With r²SCAN, we obtain for 4H-SiC (P63mc) with Te on 0.781% of the Si sites (3.8×10²⁰ cm⁻³) (periodic array of neutral dopants, site beside 4 C (hexagonal), at the undoped r2SCAN lattice, site symmetry 3m, no spin-orbit coupling) (remark: not checked against measurements; another form is close in energy, and other methods may prefer it) a shift on doping of the lowest level into which the conduction band edge splits of -0.020 eV, a spectral weight of the lowest level into which the conduction band edge splits of 66 %, a shift on doping of the second-lowest level into which the conduction band edge splits of 0.039 eV and a spectral weight of the second-lowest level into which the conduction band edge splits of 24 %.

With r²SCAN, we obtain for boron on the hafnium site (B_Hf) in orthorhombic ordered Hf0.5Zr0.5O2 (space group No. 65) a unpaired electrons (charge +3) of 0.0, a unpaired electrons (charge +2) of 1, a unpaired electrons (charge +1) of 0.0 and a unpaired electrons (charge -1) of 0.0.

With r²SCAN, we obtain for a ruthenium substitutional (Ru_Ag) in cubic Ag (elemental silver) (space group No. 225) (remark: it's magnetic in only some functionals) a relaxation volume (216-site supercell) of -2.6 Å³, a distance from the defect atom to the nearest Ag atom of 2.88 Å, a Bader charge of the Ru defect atom of 0.04 e and a local magnetic moment of the Ru defect atom along the cell's of 1.62 μB.

Calculations on hexagonal GaN (gallium(III) nitride) (space group No. 186) (wurtzite structure, in shear on (10-11) along [-12-10], other stresses relaxed) with r²SCAN yield a lowest phonon frequency (over a small supercell's wavevectors without the translations, negative if imaginary, at 28% shear strain) of 2.85 THz.

Calculations on the In(OH)2⁻ + F dissociation channel of electron attachment to an isolated InF(OH)2 molecule with B2GP-PLYP-D3(BJ)//ωB97X-D3(BJ) (remark: not checked against measurements) yield a thermochemical threshold energy at 0 K of 2.12 eV.

With harmonic transition-state theory on r2SCAN+rVV10//rev-vdW-DF2, we obtain for the reaction Ti(NH2)* → Ti* + NH2* on N/Ti-terminated TiN(100) (remark: the same calculation in rev-vdW-DF2 missed its lab check on barriers) a log10 of the forward rate constant in s⁻¹ (200 °C) of -7.0, a log10 of the forward rate constant in s⁻¹ (300 °C) of -3.6, a log10 of the forward rate constant in s⁻¹ (400 °C) of -1.2 and a log10 of the backward rate constant in s⁻¹ (300 °C, per site at unit coverages) of 10.5.

With r2SCAN ΔSCF, we obtain for an O atom (neighbours In at 2.06 Å (which has 5 O), Zn at 2.07 Å (4 O), In at 2.13 Å (5 O), In at 2.30 Å (6 O); 2.76 Å from the defect) at interstitial H (charge -1; as H on metal; nearest metals Zn at 1.7 Å, Zn at 1.8 Å, In at 2.4 Å, In at 3.2 Å and Ga at 3.2 Å) in a-InGaZnO (In:Ga:Zn = 4:2:3) (remark: not checked against measurements; a learned potential made the glass; usually not the lowest form at this charge; includes a lasting rearrangement of the glass; without the cell's charged background, about 0.2 eV higher per unit of positive charge) a core-level O 1s binding-energy shift (relative to its element's mean in the defect-free film) of -0.38 eV.

Calculations on gaseous Zn(dmae)⁺ (cation of: (2-dimethylaminoethoxo)zinc) with ωB97M-V//ωB97X-D3(BJ) (remark: the ion is at best metastable) yield a ground-state spin multiplicity of 1.

Calculations on substitutional N at the O site in low-density amorphous InGaZnO4 (ρ = 5.53 g/cm³) (at an O site originally bonded to Ga at 1.88 Å, Zn at 1.99 Å, Ga at 2.02 Å, In at 2.31 Å) with HISS (remark: a learned potential made the glass; not checked against measurements, and a related check on crystals missed; a single hole may be bound too weakly; one site in one model) yield an effective correlation energy U of -1.32 eV.

With r2SCAN+rVV10, we obtain for wurtzite Zn0.67Mg0.33O doped with Sn (4.17% of cation sites), charge-compensated by cation vacancies (4.17% of cation sites) (stress-free, one quasi-random Zn28Mg16Sn2O48 cell) (remark: this method missed its lab check) an optical permittivity perpendicular to c of 3.64 and an optical permittivity along c of 3.73.

With PBEsol at r2SCAN's lattice, we obtain for a defect pair of an interstitial hydrogen atom and an interstitial hydrogen atom (H_i–H_i) in ferroelectric orthorhombic hafnia (charge 0, C1 symmetry, local vibrational mode: the 3rd highest of 4, mainly a rattling of the whole H2 molecule) a harmonic wavenumber of 963 cm-1.

With RPBE on r2SCAN+rVV10 geometries, we obtain for a single Mn atom on unsupported pristine single-layer graphene at 6% equibiaxial tensile strain (remark: the same calculation in r2SCAN+rVV10 missed its lab check) a binding energy (at its deepest site, against the free atom, positive if bound) of 0.20 eV and an energy relative to the free atom (at the transition state for passing through) of 2.84 eV.

With PBEsol on HSE06 geometries, we obtain for a defect pair of an oxygen vacancy and an interstitial hydrogen atom (V_O–H_i) in sinoite (disilicon dinitride oxide) (charge -2, spin 1/2, about C1 symmetry, nucleus: Si with 1 O at 1.65 Å and 3 N at 1.69 to 1.76 Å, 3.4 Å from the atom with the most spin) a net spin on the atom (in its Voronoi cell) of 0.008 electrons.

Calculations on hydrogen interstitial (H_i) in a-In-Ga-Zn-O with In:Ga:Zn = 1:2:1 (mean over 4 sites with 1 Ga around the site) with HSE06 (remark: a learned potential made the glass; probably too shallow; leaves out levels buried in the valence band) yield a filled Kohn-Sham level of H relative to the conduction band minimum (charge -1) of -2.34 eV.

Calculations on the dissociative (e,2e) reaction of gas-phase BH2(AsH3) leading to atomic H and rearranged BH(AsH3)⁺ with r2SCAN-D4//ωB97X-D3(BJ) (remark: not checked against measurements; the neutral has a lower form) yield a thermochemical threshold energy at 0 K of 10.66 eV.

Calculations on iridium on the zirconium site (Ir_Zr) in tetragonal ZrO2 (zirconium dioxide) (space group No. 137) with r²SCAN yield a distance from the Ir atom to its nearest neighbour, O (charge -3) of 2.01 Å and a displacement of the Ir atom from the lattice site (charge -3) of 1.23 Å.

With harmonic transition-state theory on rev-vdW-DF2, we obtain for the reaction chain-C6* → 2 CCC* on Si-terminated tetragonal WSi2(112) (chain-C6: a chain of bare carbon atoms) (remark: this method missed its lab check on barriers) a log10 of the forward rate constant in s⁻¹ (200 °C) of -12.7, a log10 of the forward rate constant in s⁻¹ (300 °C) of -8.0 and a log10 of the forward rate constant in s⁻¹ (400 °C) of -4.7.

With r2SCAN+rVV10, we obtain for the reaction Ru(tmm)(CO)3 → C7H5O3Ru* + H* (by C-H scission; Ru(tmm)(CO)3 = tricarbonyl(trimethylenemethane)ruthenium) at a full inhibitor layer of acetylacetone (enol) (bound by Hacac → C5H7O2* + ½ H2; 3.3 per nm²), less one molecule per cell, on clean Mo(110) surface (1.54 nm² cell) a reacting C-H distance at the transition state of 1.44 Å, a reacting H-Mo distance at the transition state of 1.77 Å and a reacting C-Mo distance at the transition state of 2.27 Å.

With ωB97M-V//ωB97X-D3(BJ), we obtain for gas-phase SnCl4(NH3) fragmentation yielding SnCl4 and NH3 (remark: not checked against measurements) a bond dissociation energy at 0 K of 0.61 eV.

Calculations on the reaction MoCp2H2 → MoH(C5H5)2* + H* (MoCp2H2 = bis(cyclopentadienyl)dihydridomolybdenum) on clean Cu(111) surface (0.88 nm² cell, gas at 10 Pa) with transition-state theory on optB88-vdW//r2SCAN+rVV10 (remark: r2SCAN+rVV10 missed its lab check on sticking probabilities) yield a Arrhenius activation energy of the reaction from the adsorbed state (250 °C) of 0.61 eV, a log10 of the rate constant of the reaction from the adsorbed state in s⁻¹ (250 °C) of 7.4, a log10 of the reverse rate constant in s⁻¹ (250 °C) of 11.8 and a log10 of the reaction probability per collision (250 °C) of 0.0.

With transition-state theory on r2SCAN+rVV10, we obtain for one CO2 molecule in SiO2 in the amorphous state (at one cell's bottleneck, in a ring of 9 Si and 9 O atoms, centred 2.2 Å from the nearest atom of the undisturbed glass, closest contact C to O 2.49 Å) (remark: not checked against measurements; a learned potential made the glass; uncertain by an order of magnitude or more; a real film may be far more permeable) a log10 of the permeability in mol/(m s Pa) (that cell's, dilute gas, 200 °C) of -21.4, a log10 of the permeability in mol/(m s Pa) (that cell's, dilute gas, 400 °C) of -19.7 and a log10 of the permeability in mol/(m s Pa) (that cell's, dilute gas, 900 °C) of -17.8.

With ωB97M-V/C-PCM//B3LYP-D4, we obtain for the aqueous cleavage of the Si-C bond of SiF-CH2 at a corner of the cage Si4(CH2)6, whose other corners bear H (a cluster model of SiC) by acid hydrolysis with H3O⁺ (3 further explicit waters, etchant at 1 mol/L, direct path with no adduct) (remark: this method missed its lab check; probably too high, as the hydronium must stay beside the bond) a Gibbs energy barrier at 25 °C (largest rise from the reactants or any minimum reached first) of 177.3 kJ/mol and a log10 of the Eyring rate per bond in s⁻¹ (25 °C, 1 mol/L of etchant) of -18.3.

Calculations on an O atom (bonded to 4 In; 3.08 Å from the defect) at an O vacancy holding one H (charge +1; as H on metal; the missing O was bonded to 4 In; nearest metals In at 2.1 Å, In at 2.2 Å, In at 2.6 Å, In at 3.0 Å and In at 3.5 Å) in amorphous In-Zn-O with In:Zn = 2:1 with r²SCAN (remark: such values missed their lab check; a learned potential made the glass) yield a quadrupole coupling C_Q of ¹⁷O of 1.51 MHz and a field-gradient asymmetry η of 0.74.

With HSE06 on r2SCAN geometries, we obtain for a recoiling N atom in Si3N4 (β-Si3N4 structure, off the threefold axes, bonded to 3 Si, 182-atom cell at 0 K, kicked about 3° off [-1010], 55° from pointing at a bonded neighbour, on a line that passes 0.5 Å from the N atom 4.1 Å ahead, one trajectory after a recoil of 17.2 eV) (remark: not checked against measurements) a potential energy over the perfect crystal's (at the trajectory's highest frame) of 14.78 eV.

With LAK on r2SCAN geometries, we obtain for an O atom (bonded to 2 In and 1 Ga; 3.91 Å from the defect) at interstitial H (charge -1; as a hydroxyl; nearest metals Ga at 2.3 Å, In at 2.5 Å, In at 2.8 Å, In at 3.1 Å and In at 3.4 Å) in amorphous In-Ga-O with In:Ga = 1:1 (remark: such values missed their lab check; a learned potential made the glass; metals trap two of the electrons, and in HSE06 such forms are almost never as stable as charge +1; includes a lasting rearrangement of the glass) a quadrupole coupling C_Q of ¹⁷O of 2.82 MHz.

With r2SCAN-D4//ωB97X-D3(BJ), we obtain for the gas-phase dissociative ionization e⁻ + RhMeF2 → RhMeF⁺ + F + 2 e⁻ (remark: not checked against measurements) a thermochemical threshold energy at 0 K of 13.10 eV.

With r2SCAN on r2SCAN+rVV10 geometries, we obtain for a surface Al atom (bonded to 4 O, and to F of the adsorbate; 1.5 Å below the adsorbate-free surface's top heavy atom) beside reacted SF4 (split into F2OS (with O from the slab, with no bond to the surface), HF (with H from the slab, with no bond to the surface) and F (on Al)) on amorphous Al2O3 with a surface OH density of 7.2 nm⁻² (coverage 0.90 per nm²) (remark: one small patch, and a learned potential made the glass; the surface is metastable, as it has a lower form; other products may be lower) a Bader charge of Al (ground state) of 2.51 e and a Bader charge of Al (with the core hole, counting its charge) of 2.98 e.

With detailed balance with unit sticking on rev-vdW-DF2, we obtain for CH2CHCHCO_ads on ruthenium (0001) (remark: this method missed its lab check on binding energies) a log10 of the desorption rate constant in s⁻¹ (200 °C) of -15.8, a log10 of the desorption rate constant in s⁻¹ (300 °C) of -9.7 and a log10 of the desorption rate constant in s⁻¹ (400 °C) of -5.5.

With PBE0-D3(BJ), we obtain for the gas-phase reaction NbF4(NH2) → NbF4 + NH2 (remark: not checked against measurements) a bond dissociation enthalpy at 298 K of 336.5 kJ/mol and a reaction entropy at 298 K and 1 bar of 168 J/(mol K).

Calculations on interstitial Na in B-Ta2O5 (space group C2/c) (with the pure elements as reservoirs) with rev-vdW-DF2 with HSE06 band edges (remark: a lower state may be missing; not checked against measurements) yield a formation energy with Fermi level in mid gap of -1.70 eV and a most stable charge with Fermi level in mid gap of 1 e.

Calculations on an In atom (bonded to 6 O; 3.94 Å from the defect) at an O vacancy holding one H (charge -1; as H on metal; the missing O was bonded to 2 In and 2 Zn; nearest metals Ga at 1.6 Å, In at 1.6 Å, Zn at 2.1 Å, Ga at 3.2 Å and Zn at 3.4 Å) in a-InGaZnO (In:Ga:Zn = 3:1:1) with r²SCAN (remark: not checked against measurements; a learned potential made the glass; it may ionize in a larger cell; metals trap two of the electrons, and in HSE06 such forms are almost never as stable as charge +1; without the cell's charged background, about 0.2 eV higher per unit of positive charge; with the core hole its sign may differ) yield an initial-state In 1s binding-energy shift (relative to its element's mean in the defect-free film) of -0.13 eV and an initial-state In 1s binding-energy shift (relative to the same atom without the defect) of -0.11 eV.

Calculations on the gas-phase ligand exchange Cu(Me-amd) + Al(CH3)3 → Cu(CH3) + Al(Me-amd)(CH3)2 (Me-amd: N,N'-dimethylacetamidinate) with r2SCAN-D4//ωB97X-D3(BJ) (remark: not checked against measurements) yield a transition-state enthalpy at 298 K (relative to the separated reactants, singlet path, step 2 of 2) of -240.2 kJ/mol.